At the HISS level, an H atom in an interstitial position near the boundary between monoclinic ZrO2(001) and amorphous SiO2 (depth of 6.3 Å in amorphous SiO2 from interface 1, 1 O neighbor(s) in charge state +1, 1 Si neighbor(s) in charge state -1) (remark: one site in one model; its depth differs with its charge; the same calculation in HSE06 missed its lab check) shows a height of the +1/-1 charge-state transition level above the valence band maximum of monoclinic ZrO2 of 4.66 eV.

According to DD-r2SCAN, P on N's site next to interstitial H in wurtzite GaN in P63mc (in its lowest form at each charge) (remark: not checked against measurements) has a lowest principal value of the defect elastic dipole, q = +1, Fermi energy at the valence-band maximum (expansion positive) of 21.2 eV, an intermediate principal value of the elastic dipole tensor (positive = expansive) for charge state +1, Fermi level at the VBM of 26.2 eV and a maximum eigenvalue of the elastic dipole tensor Pij for q = +1 and EF = E_VBM (positive = expansive) of 31.5 eV.

At the r2SCAN+rVV10 level, Cu6 cluster adsorbed on clean NiAl(110) (lowest-energy structure found, unreacted with the surface) (remark: this method missed its lab check) shows an energy gain per atom on clustering of isolated adatoms (positive if clustering is favorable) of 0.24 eV, a detachment energy of one atom to an isolated adatom of 0.45 eV, a formation energy per atom with respect to bulk metal of 0.43 eV, an average energy per atom needed to remove all atoms of the cluster from the surface to vacuum as free atoms of 3.70 eV, an energy required to break up into separate 4- and 2-atom clusters on the surface of 0.72 eV and an energy required to break up into separate 3- and 3-atom clusters on the surface of 0.80 eV.

At the PBE0-D4//rev-vdW-DF2 level, solid Pd(acac)2 (molecular crystal, space group P21/c, 2 formula units per primitive cell) (remark: the same calculation in rev-vdW-DF2 missed its lab check on differences between like compounds; melting and decomposition are ignored; this method overstates metal-organics' vapor pressures, on average over tenfold) shows a log10 of the vapor pressure in Pa at 25 °C of -2.7, a log10 of the vapor pressure in Pa at 100 °C of 1.3, a log10 of the vapor pressure in Pa at 150 °C of 3.2, a log10 of the vapor pressure in Pa at 200 °C of 4.6 and a sublimation point at 1 Torr of 393 K.